Computed values

According to rev-vdW-DF2, Al(Me-amd)Cl adsorbed on Al/Rh-terminated RhAl(110) (Me-amd: N,N'-dimethylacetamidinate) has a d(Al_ads–Rh_surf), shortest of 2.40 Å, a minimum Al-Al bond length between adsorbate and surface of 2.94 Å, a d(N_ads–Al_surf), shortest of 2.21 Å, a length of the longest Al-N bond within the adsorbed species of 2.00 Å, a length of the longest C-N bond within the adsorbed species of 1.47 Å and an adsorbate Al–C bond length of 2.43 Å.